First-principles data

crystal, space group, system, experiment, method, remark, result
Al₄In₂P₅As, "P3m1, #156", "neutral P vacancy (site 5 of 5), supercell of 48 atoms", -, PBEsol, "doubtful: the moment doesn't fit the electron count, so bands are partly filled on this k-mesh", M_tot per cell 0.556 Bohr magnetons; max. atomic spin moment m_s 0.047 Bohr magnetons
lime (CaO), -, "Ca-site Sc, substituted fraction x = 1/16", "undoped CaO (Fm-3m): band gap 6.9 eV (direct, from optical data)", r²SCAN+D3(BJ)-ATM, "doubtful: the moment doesn't fit the electron count, so bands are partly filled on this k-mesh", calculated maximum gap around the Fermi energy 4.028 eV; calculated occupied-unoccupied gap 0.000 eV
Sn₂Ge₃SiN₈, "Imm2, #44", "neutral Sn vacancy, supercell of 28 atoms", -, r²SCAN, -, average displacement of first-nearest-neighbor atoms away from the defect site 0.043 angstrom; maximum host-atom displacement 0.135 angstrom
Au₂Nb₃, "I4/mmm, #139", "(110) facet, 9.5 Å thick", -, r²SCAN+SOC, doubtful: it includes the strain energy of another functional's geometry, surface energy 1.83 J/m2
PbLiRbCl₆, "P312, #149", -, -, PET-MAD-S 1.6 (machine-learned potential), -, lowest ω_opt(Γ) (< 0 if imaginary) 53.94 cm⁻¹
InAu₄Sc₅, "P4/mmm, #123", "neutral Sc vacancy (site 1 of 3), supercell of 40 atoms", -, PBEsol, -, DOS near E_F (about ±0.4 eV) 0.822 states/eV per atom
ZrRuPdGa, I-4m2, "neutral Zr vacancy, 32-atom cell", -, HSE12, -, DOS near E_F (about ±0.4 eV) 0.304 states/eV per atom
orthorhombic AgCNS, -, "Ag-site Se, substituted fraction x = 1/8", -, optB88-vdW, -, M_tot per cell 0.998 Bohr magnetons; max. atomic spin moment m_s 0.262 Bohr magnetons
SnIn₄, "P4/nbm, #125", "(001) facet, 13.1 Å thick", -, PBEsol, -, DOS near E_F (about ±0.2 eV) 0.488 states/eV per atom
U2O2Te, I4/mmm, "(101) surface, 11.1 Å film", -, PBEsol, doubtful, work function 2.46 eV
LiNbO3-type zinc metagermanate, -, "Ge-site Re, substituted fraction x = 1/8", -, PBEsol, "doubtful: differences from other cells or methods may come from unequal k-meshes, smearings or other settings", max. atomic spin moment m_s 1.523 Bohr magnetons
NiCuAl2, R3m, "(11-20) surface, 6.8 Å film", -, r²SCAN, -, DOS near E_F (about ±0.2 eV) 0.649 states/eV per atom